When VF4 (P21/c) is calculated with r2SCAN+rVV10, the total magnetic moment per atom is 0.00 μ_B/atom.

We ran r2SCAN meta-GGA on EuLu₆ZrMo₁₂O₄₈ (P1) (remark: the magnetic order is undecided) and found that its total magnetic moment per atom is 0.10 μ_B/atom.

When wurtzite AlAs (P63mc) is calculated with r2SCAN meta-GGA, the total magnetic moment per atom is 0.00 μ_B/atom.

We ran r2SCAN meta-GGA on InV5O8 (C2/m) and found that its total magnetic moment per atom is 0.00 μ_B/atom.

When IrPt (C2/m) is calculated with revTPSS, the total magnetic moment per atom is 0.00 μ_B/atom.

When In₈Ge₆O₂₁(BO₃)(PO₄) (P1) is calculated with r2SCAN meta-GGA, the total magnetic moment per atom is 0.00 μ_B/atom.

We ran r2SCAN+rVV10 on Hg₄Cd₃₀Te (C2/m) and found that its total magnetic moment per atom is 0.00 μ_B/atom.

When Nb₇C₃N₆ (P3̄1m) is calculated with r2SCAN meta-GGA, the total magnetic moment per atom is 0.00 μ_B/atom.

When Cu2SiTe3 (Cc) is calculated with HSE06 hybrid DFT, the total magnetic moment per atom is 0.00 μ_B/atom.

We ran HSE06 hybrid DFT on SrCaGaPN4 (I-4) and found that its total magnetic moment per atom is 0.00 μ_B/atom.

When ZrAs₂ (Pnma) is calculated with r2SCAN meta-GGA, the total magnetic moment per atom is 0.00 μ_B/atom.

We ran r2SCAN meta-GGA on Mg₃AsN (I4/mcm) and found that its total magnetic moment per atom is 0.00 μ_B/atom.

When B20-type MnGe is calculated with r2SCAN meta-GGA, the total magnetic moment per atom is 0.00 μ_B/atom. Experiment gives it a saturation moment per atom of 0.95 μB (B20, in a saturating field, 5 K, approximate; field-induced technical saturation above about 13 T, helimagnet, magnetization curves).

When Mn₂ThU₇N₁₆ (P4/mmm) is calculated with r2SCAN meta-GGA, the total magnetic moment per atom is 0.00 μ_B/atom.

When GdH9C6O9 (P21) is calculated with r2SCAN meta-GGA (remark: the magnetic order is undecided), the total magnetic moment per atom is 0.28 μ_B/atom.

When Zr3NiSb7 (Pnma) is calculated with r2SCAN meta-GGA, the total magnetic moment per atom is 0.00 μ_B/atom.

We ran r2SCAN meta-GGA on La₂Ni₃Ge₅ (Ibam) and found that its total magnetic moment per atom is 0.00 μ_B/atom.

When Pb₂ThO₄ (I4/mmm) is calculated with r2SCAN+U, the total magnetic moment per atom is 0.00 μ_B/atom.

When HfPt₅Sn (P4/mmm) is calculated with r2SCAN meta-GGA, the total magnetic moment per atom is 0.00 μ_B/atom.

When BaSrTiGeO6 (F-43m) is calculated with r2SCAN meta-GGA, the total magnetic moment per atom is 0.00 μ_B/atom.

We ran r2SCAN meta-GGA on TiPtGa (P6₃/mmc) and found that its total magnetic moment per atom is 0.00 μ_B/atom.

When Ba₂Sr₂CuAsS₃ (P6₃/mmc) is calculated with r2SCAN meta-GGA, the total magnetic moment per atom is 0.00 μ_B/atom.

We ran r2SCAN meta-GGA on ThAgZn (P6₃/mmc) and found that its total magnetic moment per atom is 0.00 μ_B/atom.

When CuMg₂P₂N₅ (Cmc2₁) is calculated with r2SCAN meta-GGA, the total magnetic moment per atom is 0.00 μ_B/atom.